Calculated properties

Crystal, Case, Functional, Remark, Result
a-SiO2 (4.1 OH/nm²), "band of the bend of OH bonded to Si (the lower in wavenumber of 2 such; 4 modes per cell) at the reacting site before the step O-H* + SiMe3Cl → O-SiMe3* + HCl, 1.5 nm² cell", rev-vdW-DF2, "not checked against measurements; one small patch, and a learned potential made the glass", surface-normal component of the infrared intensity per cell 140 km/mol
"Ru(0001), with a quarter layer of O in hcp hollows (2×2)", "band of the in-plane vibration of H bonded to three Ru (the higher in wavenumber of 2 such; one mode per cell) at the reacting site after the step MeOH → OMe* + H* (MeOH dissociates at a bond to H), 1.0 nm² cell", rev-vdW-DF2, not checked against measurements; the product may have lower forms, surface-normal component of the infrared intensity per cell 0.7 km/mol
β-Si3N4(0001) with surface densities of 6.0 nm⁻² for NH2 and 6.0 nm⁻² for NH, "band of the symmetric Si-Cl stretch of Cl bonded to Si (mixed with the skeletal bend at Si bonded to C, two Cl and N; one mode per cell) at the reacting site after the step N-H* + Si(nPr)Cl3 → N-Si(nPr)Cl2* + HCl, 1.5 nm² cell", DFT-PBEsol, "not checked against measurements; the product may have lower forms; less sure, as it couples to atoms that were held", surface-normal component of the infrared intensity per cell 12 km/mol
a-InGaZnO4 (6.9 OH/nm²), "band of the Hf-O stretch of OH bonded to Ga and Hf (one mode per cell) at the reacting site after the step O-H* + HfCl4 → O-HfCl3* + HCl, 1.2 nm² cell", rev-vdW-DF2, "not checked against measurements; one small patch, and a learned potential made the glass; the product may have lower forms", surface-normal component of the infrared intensity per cell 11 km/mol
"hydroxylated monoclinic HfO2(001), with 7.6 bridging OH per nm²", "band of the bend of OH bonded to two Hf and Mo (the lower in wavenumber of 2 such; one mode per cell) at the reacting site after the step O-H* + MoO2Cl2 → O-MoO2Cl* + HCl, 1.1 nm² cell", DFT-PBEsol, "not checked against measurements; the product may have lower forms; less sure, as it couples to atoms that were held; rough, from few k-points", in-plane infrared intensity Ix + Iy per cell 360 km/mol
otherwise H-passivated Si(001)-(2×1) surface, "band of the antisymmetric Ge-H stretch of GeH3 bonded to Sn (2 modes per cell) at the reacting site after the step Ge2H6(g) → GeH3* + GeH3* (at the two atoms of one dimer (bare Si and bare Sn)), 2.4 nm² cell", DFT-PBEsol, "not checked against measurements; the product may have lower forms; rough, from few k-points", in-plane infrared intensity Ix + Iy per cell 210 km/mol
pristine Mo(110) slab, "band of the antisymmetric deformation of CH3 bonded to Al and Mo (the higher in wavenumber of 2 such; one mode per cell) at the reacting site after the step AlHMe2 → AlMe2* + H*, 1.1 nm² cell", rev-vdW-DF2, not checked against measurements; the product may have lower forms, surface-normal component of the infrared intensity per cell 2.1 km/mol
pristine Ir(111) slab, "band of the rock of CH3 bonded to N (the 2nd highest in wavenumber of 3 such; one mode per cell) at the reacting site before the step SiMe3* → SiMe2* + Me* (earlier: SiMe3(NMe2) dissociates at its bond to NMe2), 1.0 nm² cell", rev-vdW-DF2, not checked against measurements, surface-normal component of the infrared intensity per cell 0.0 km/mol
AlN(10-10) surface with each top-layer Al capped by one OH and each top-layer N by one H, "band of the Hf-Cl stretch of Cl bonded to Hf (2 modes per cell) at the reacting site after the step O-H* + HfCl4 → O-HfCl3* + HCl, 0.9 nm² cell", r2SCAN+rVV10, "not checked against measurements; the product may have lower forms; less sure, as it couples to atoms that were held", surface-normal component of the infrared intensity per cell 28 km/mol